Calculated properties

An O atom (bonded to 3 In at 2.02 to 2.12 Å) in low-density a-InGaZnO₄ model with ρ = 4.75 g·cm⁻³ (defect-free, quenched sample 3) was studied in r2SCAN meta-GGA (remark: such values missed their lab check; a learned potential made the glass), where its ¹⁷O quadrupolar coupling constant C_Q equals 3.73 MHz and its EFG tensor asymmetry equals 0.66.